When Be15InSi16As32 (I-4) is calculated with r²SCAN, the average volume per atom is 19.2 Å³/atom.
When CsYZnTe3 (Cmcm) is calculated with r2SCAN+rVV10, the computed minimum vertical gap between the valence and conduction bands is 1.73 eV.